Calculated properties

Formula  Space group  Theory  Theoretical bandgap [eV]
Na2SiTe4  P-1, no. 2  r2SCAN+rVV10  1.59